transfer of one hydrogen atom from CH3OH* to the surface, leaving CH2OH*, on Rh(211) initially covered with 1.7 Cp rings/nm², periodic surface cell of 1.78 square nanometres / optB88-vdW//rev-vdW-DF2 (remark: the same calculation in rev-vdW-DF2 missed its lab check on clean surfaces' barriers; the search may have missed a lower arrangement of the layer) / activation barrier from the adsorbed reactant: 0.63 eV / reverse activation barrier from the separately adsorbed products: 0.95 eV
reaction Ru(chd)(CO)3* → Ru(chd)(CO)2* + CO* on Al-terminated RuAl(100) precovered with 6.2 CH3 per nm², 1.61 nm² cell, chd: 1,3-cyclohexadiene / rev-vdW-DF2 (remark: this method missed its lab check on clean surfaces' barriers) / activation barrier from the adsorbed reactant: 1.70 eV / energy of the transition state relative to the gas-phase reactant: 1.02 eV / energy of the transition state less that on the clean surface, both relative to the gas: 1.94 eV
the reaction Ru(dmbd)(CO)3* → Ru(CH3C(CH)C(CH2)CH3)(CO)3* + H* on Ru(0001) precovered with 7.5 CO per nm², 1.59 nm² cell, dmbd: 2,3-dimethylbutadiene / optB88-vdW//rev-vdW-DF2 (remark: the same calculation in rev-vdW-DF2 missed its lab check on clean surfaces' barriers; the barrier may be too high, as the path starts above the reactants' lowest state; only an estimate, as no saddle converged) / activation barrier from the adsorbed reactant: 1.13 eV / energy of the transition state relative to the gas-phase reactant: -1.97 eV
the reaction Ir(C2H4)2(Cp)* → Ir(C2H4)2* + (Cp)* on Ir(211) precovered with 5.5 H per nm², 1.82 nm² cell / r2SCAN+rVV10//rev-vdW-DF2 (remark: the same calculation in rev-vdW-DF2 missed its lab check on clean surfaces' barriers; an adsorbate's ring lies on the surface, and has nearly left its metal; the barrier may be far too high, as the path may not begin at the reactant's lowest pose) / activation barrier from the adsorbed reactant: 1.40 eV
the reaction SiF3N(CH3)2* → SiF2N(CH3)2* + F* on Si/Ti-terminated Ti5Si3(0001) / RPBE//rev-vdW-DF2 (remark: the program warned about an electronic state; the barrier may be too low, as DFT didn't follow the whole path) / activation barrier from the adsorbed reactant: 0.08 eV / energy of the transition state relative to the gas-phase reactant: -0.60 eV
the reaction Zr(CH3O)(MeCp)* → Zr(MeCp)* + CH3O* on Al-terminated D023-ZrAl3(110) / RPBE//rev-vdW-DF2 / activation barrier from the adsorbed reactant: 0.74 eV
SiH3SiH2–H bond-breaking step Si2H6* → SiH3SiH2* + H* on Si-terminated t-MoSi2(112) with 9.7 CO nm⁻² preadsorbed, periodic surface cell of 1.24 square nanometres / RPBE//rev-vdW-DF2 (remark: the surface itself rearranges; the layer has a lower arrangement that the search missed; the layer rearranges into a higher form than its reference, and a lower one may exist; may include a further rebuilding of the surface; a lower path may have been missed; the reactant is unbound in this method, so this means little; the top lies below the separated reactants or products) / activation barrier from the adsorbed reactant: 1.08 eV
Al(dmap)(CH3)* → Al(CH3)* + dmap* on the Al-terminated Ni2Al3(10-11) surface, dmap: 1-dimethylamino-2-propoxide / optB88-vdW//rev-vdW-DF2 (remark: the same calculation in rev-vdW-DF2 missed its lab check; DFT didn't follow the whole path) / activation barrier from the adsorbed reactant: 0.98 eV